## monoclinic Ag1 Cu4(001) surface (No. 12), 4.1 Å thick film
HSE results
remark: doubtful: it includes the strain energy of another functional's geometry
surface energy γ: 1.45 J/m²

## orthorhombic Co8 Fe2 Mn1 Ni1(010) surface (No. 35), 15.7 Å thick film
MACE-MPA-0 (machine-learned potential) results
surface energy γ: 2.69 J/m²

## AlGa2Se3 (P-1)
HSE06+D3(BJ) results
V/N: 23.7 Å³ per atom

## cubic Mo3 Ti1(110) surface (No. 225), 11.0 Å thick film
HSE results
computed band gap: 0.00 eV